Simulation summary

With r²SCANh, we obtain for CdHg2Te2Se (space group No. 36) a total magnetic moment per atom of 0.0 Bohr magnetons per atom.